{"formula": "VCrCl4I2", "sg": "C2/m", "xc": "rVV10", "remark": "not the ground state", "E_f [eV atom⁻¹]": -1.15}